Computed values

Calculations on cesium selenide (Cs2Se) (Fm-3m) with HSE06 yield a calculated VBM–CBM gap of 2.62 eV. Calculations on Al4Zn4Cd3CaAs4S8 (R3m) with r2SCAN yield a calculated VBM–CBM gap of 1.26 eV.